DFT results

Tl5U2Br12 (C2/m) / r2SCAN+U / electrons per atom (filled shells, Br 4p) 5.3 / band centre from the Fermi level (filled shells, Br 4p) -2.60 eV
Cs3WCl8 (Cmc21) / r2SCAN+U+rVV10 / electrons per atom (filled shells, Cs 5p) 6.0 / band centre from the valence band top (filled shells, Cs 5p) -6.72 eV / electrons per atom (filled shells, W 5d) 4.1 / electrons per atom (filled shells, Cl 3p) 5.5 / band centre from the valence band top (filled shells, Cl 3p) -2.37 eV
Li2Ta4O11 (R-3c) / r2SCAN / electrons per atom (filled shells, Ta 5d) 2.3 / band centre from the valence band top (filled shells, Ta 5d) -3.68 eV / electrons per atom (filled shells, O 2p) 4.9 / band centre from the valence band top (filled shells, O 2p) -2.27 eV
Y2ZnTiO6 (R3) / r2SCAN / electrons per atom (filled shells, O 2p) 5.0 / band centre from the valence band top (filled shells, O 2p) -2.01 eV
Pd2MnIn (P4/mmm) / r2SCAN / electrons per atom (filled shells, Pd 4d) 9.4 / band centre from the Fermi level (filled shells, Pd 4d) -3.35 eV / electrons per atom (filled shells, Mn 3d) 5.4 / band centre from the Fermi level (filled shells, Mn 3d) -3.50 eV / electrons per atom (filled shells, In 5s) 1.1 / band centre from the Fermi level (filled shells, In 5s) -6.73 eV
K2WO2(P2O7) (C2/c) / r2SCAN / electrons per atom (filled shells, O 2p) 5.0 / band centre from the valence band top (filled shells, O 2p) -2.37 eV
La4OsBr4 (C2/c) / r2SCAN+rVV10 / electrons per atom (filled shells, La 5d) 2.0 / band centre from the valence band top (filled shells, La 5d) -2.24 eV / electrons per atom (filled shells, La 4f) 0.2 / band centre from the valence band top (filled shells, La 4f) -2.18 eV / electrons per atom (filled shells, Os 5d) 6.8 / band centre from the valence band top (filled shells, Os 5d) -2.07 eV
Sc3CuIn2 (P4/mmm) / r2SCAN / electrons per atom (filled shells, In 5p) 2.5 / band centre from the Fermi level (filled shells, In 5p) -2.58 eV
LaV3O9 (C2221) / r2SCAN / electrons per atom (filled shells, La 5d) 1.0 / band centre from the valence band top (filled shells, La 5d) -2.73 eV / electrons per atom (filled shells, La 4f) 0.2 / band centre from the valence band top (filled shells, La 4f) -1.85 eV / electrons per atom (filled shells, V 3d) 2.9 / band centre from the valence band top (filled shells, V 3d) -3.26 eV
Ba2Ga3Ge (Fmmm) / r2SCAN / electrons per atom (filled shells, Ba 5p) 6.0 / band centre from the Fermi level (filled shells, Ba 5p) -13.72 eV / electrons per atom (filled shells, Ga 4s) 1.2 / band centre from the Fermi level (filled shells, Ga 4s) -6.49 eV / electrons per atom (filled shells, Ga 4p) 2.6 / band centre from the Fermi level (filled shells, Ga 4p) -2.37 eV
Pd6Pt5In (Cmmm) / r2SCAN / electrons per atom (filled shells, Pd 4d) 9.3 / band centre from the Fermi level (filled shells, Pd 4d) -2.71 eV / electrons per atom (filled shells, Pt 5d) 9.0 / band centre from the Fermi level (filled shells, Pt 5d) -2.96 eV / electrons per atom (filled shells, In 5s) 1.1 / band centre from the Fermi level (filled shells, In 5s) -6.73 eV
ScHfZr14 (Amm2) / r2SCAN / electrons per atom (filled shells, Sc 3d) 1.9 / band centre from the Fermi level (filled shells, Sc 3d) -1.21 eV / electrons per atom (filled shells, Hf 5d) 2.9 / band centre from the Fermi level (filled shells, Hf 5d) -1.41 eV / electrons per atom (filled shells, Zr 4d) 3.1 / band centre from the Fermi level (filled shells, Zr 4d) -1.39 eV
PtAu2Zn4 (Cmmm) / r2SCAN / electrons per atom (filled shells, Pt 5d) 9.4 / band centre from the Fermi level (filled shells, Pt 5d) -3.24 eV / electrons per atom (filled shells, Au 5d) 9.8 / band centre from the Fermi level (filled shells, Au 5d) -5.27 eV / electrons per atom (filled shells, Zn 3d) 10 / band centre from the Fermi level (filled shells, Zn 3d) -7.54 eV
NiRhPdSn (I-4m2) / r2SCAN / electrons per atom (filled shells, Sn 5s) 1.3 / band centre from the Fermi level (filled shells, Sn 5s) -8.55 eV / electrons per atom (filled shells, Sn 5p) 2.7 / band centre from the Fermi level (filled shells, Sn 5p) -4.31 eV
Sc5Zr2 (C2/c) / r2SCAN / electrons per atom (filled shells, Sc 3d) 1.8 / band centre from the Fermi level (filled shells, Sc 3d) -0.90 eV / electrons per atom (filled shells, Zr 4d) 3.3 / band centre from the Fermi level (filled shells, Zr 4d) -1.01 eV
K2UO4 (I4/mmm) / r2SCAN / electrons per atom (filled shells, K 3p) 6.0 / band centre from the valence band top (filled shells, K 3p) -12.31 eV / electrons per atom (filled shells, U 6d) 1.7 / band centre from the valence band top (filled shells, U 6d) -3.15 eV / electrons per atom (filled shells, U 5f) 2.5 / band centre from the valence band top (filled shells, U 5f) -1.88 eV
CoPt2 (P-3m1) / r2SCAN / electrons per atom (filled shells, Co 3d) 7.6 / band centre from the Fermi level (filled shells, Co 3d) -2.66 eV / electrons per atom (filled shells, Pt 5d) 9.0 / band centre from the Fermi level (filled shells, Pt 5d) -3.69 eV
V2RhPd2Pt (Pmc21) / r2SCAN / electrons per atom (filled shells, V 3d) 3.7 / band centre from the Fermi level (filled shells, V 3d) -2.05 eV / electrons per atom (filled shells, Rh 4d) 8.3 / band centre from the Fermi level (filled shells, Rh 4d) -3.03 eV / electrons per atom (filled shells, Pd 4d) 9.2 / band centre from the Fermi level (filled shells, Pd 4d) -3.47 eV
Rb3Na3MgI8 (R-3m) / r2SCAN+rVV10 / electrons per atom (filled shells, Rb 4p) 6.0 / band centre from the valence band top (filled shells, Rb 4p) -9.72 eV / electrons per atom (filled shells, I 5p) 5.7 / band centre from the valence band top (filled shells, I 5p) -0.87 eV
CoGe4 (I4/mmm) / r2SCAN / electrons per atom (filled shells, Co 3d) 8.0 / band centre from the Fermi level (filled shells, Co 3d) -2.20 eV / electrons per atom (filled shells, Ge 4s) 1.4 / band centre from the Fermi level (filled shells, Ge 4s) -8.86 eV / electrons per atom (filled shells, Ge 4p) 2.6 / band centre from the Fermi level (filled shells, Ge 4p) -4.25 eV
Mg5IrAu2 (Pbam) / r2SCAN / electrons per atom (filled shells, Ir 5d) 8.8 / band centre from the Fermi level (filled shells, Ir 5d) -2.29 eV / electrons per atom (filled shells, Au 5d) 9.8 / band centre from the Fermi level (filled shells, Au 5d) -5.28 eV
Ba8IrZn2 (C2/m) / r2SCAN+rVV10 / electrons per atom (filled shells, Ba 5p) 6.0 / band centre from the Fermi level (filled shells, Ba 5p) -14.41 eV / electrons per atom (filled shells, Ir 5d) 8.8 / band centre from the Fermi level (filled shells, Ir 5d) -2.20 eV / electrons per atom (filled shells, Zn 3d) 10 / band centre from the Fermi level (filled shells, Zn 3d) -7.36 eV
Sc2MoMn3 (C2/m) / r2SCAN / electrons per atom (filled shells, Sc 3d) 1.9 / band centre from the Fermi level (filled shells, Sc 3d) -1.46 eV / electrons per atom (filled shells, Mo 4d) 5.7 / band centre from the Fermi level (filled shells, Mo 4d) -1.95 eV / electrons per atom (filled shells, Mn 3d) 5.6 / band centre from the Fermi level (filled shells, Mn 3d) -2.78 eV
PaBr4F (I4/m) / r2SCAN+rVV10 / electrons per atom (filled shells, F 2p) 5.3 / band centre from the valence band top (filled shells, F 2p) -5.55 eV
SrAg3Sb2 (C2/m) / r2SCAN+rVV10 / electrons per atom (filled shells, Ag 4d) 9.9 / band centre from the Fermi level (filled shells, Ag 4d) -5.00 eV / electrons per atom (filled shells, Sb 5s) 1.7 / band centre from the Fermi level (filled shells, Sb 5s) -9.63 eV / electrons per atom (filled shells, Sb 5p) 4.2 / band centre from the Fermi level (filled shells, Sb 5p) -2.88 eV
Y2Ag2USe6 (P-1) / r2SCAN+rVV10 / electrons per atom (filled shells, Ag 4d) 9.8 / band centre from the valence band top (filled shells, Ag 4d) -3.85 eV / electrons per atom (filled shells, Y 4d) 1.8 / electrons per atom (filled shells, U 6d) 2.4 / electrons per atom (filled shells, U 5f) 2.9 / band centre from the valence band top (filled shells, U 5f) -0.63 eV
Zr5Sn3Sb (P63/mcm) / r2SCAN / electrons per atom (filled shells, Zr 4d) 3.2 / band centre from the Fermi level (filled shells, Zr 4d) -1.84 eV / electrons per atom (filled shells, Sn 5s) 1.3 / band centre from the Fermi level (filled shells, Sn 5s) -7.82 eV / electrons per atom (filled shells, Sn 5p) 3.0 / band centre from the Fermi level (filled shells, Sn 5p) -2.62 eV
Pd3Zn7 (C2/m) / r2SCAN / electrons per atom (filled shells, Pd 4d) 9.6 / band centre from the Fermi level (filled shells, Pd 4d) -3.49 eV / electrons per atom (filled shells, Zn 3d) 10 / band centre from the Fermi level (filled shells, Zn 3d) -7.76 eV
Ti4Ta4W3 (C2/m) / r2SCAN / electrons per atom (filled shells, Ti 3d) 2.9 / band centre from the Fermi level (filled shells, Ti 3d) -1.47 eV / electrons per atom (filled shells, Ta 5d) 4.1 / band centre from the Fermi level (filled shells, Ta 5d) -1.95 eV / electrons per atom (filled shells, W 5d) 5.1 / band centre from the Fermi level (filled shells, W 5d) -2.01 eV
MnRh4Zn2Sn (P4/mmm) / r2SCAN / electrons per atom (filled shells, Mn 3d) 5.5 / band centre from the Fermi level (filled shells, Mn 3d) -2.78 eV / electrons per atom (filled shells, Rh 4d) 8.6 / band centre from the Fermi level (filled shells, Rh 4d) -2.41 eV / electrons per atom (filled shells, Zn 3d) 10 / band centre from the Fermi level (filled shells, Zn 3d) -7.07 eV
MnNb2O6 (C2/m) / r2SCAN+U / electrons per atom (filled shells, Mn 3d) 5.1 / band centre from the valence band top (filled shells, Mn 3d) -2.37 eV / electrons per atom (filled shells, Nb 4d) 2.6 / band centre from the valence band top (filled shells, Nb 4d) -4.66 eV / electrons per atom (filled shells, O 2p) 4.9 / band centre from the valence band top (filled shells, O 2p) -3.43 eV
Cr2(SO4)3 (P21/c) / r2SCAN+U / electrons per atom (filled shells, Cr 3d) 4.0 / band centre from the valence band top (filled shells, Cr 3d) -2.25 eV / electrons per atom (filled shells, S 3p) 1.2 / band centre from the valence band top (filled shells, S 3p) -6.79 eV / electrons per atom (filled shells, O 2p) 4.9 / band centre from the valence band top (filled shells, O 2p) -3.50 eV